According to DFT (LDA), a 2D sheet of ordered GeS1.5Se0.5 (remark: doubtful) has a CBM depth below vacuum of 5.88 eV.

According to DFT-r2SCAN, a sheet of Ga2SbAsSe3Te3 (remark: doubtful) has a CBM depth below vacuum of 5.11 eV.

At the HSE06@PBE level, a 2D sheet of GeSb2S4 (remark: doubtful) shows a CBM depth below vacuum of 5.56 eV.

According to WC, a sheet of BaSiCS (on the lattice of PbSiCS) (remark: doubtful) has a CBM depth below vacuum of 4.54 eV.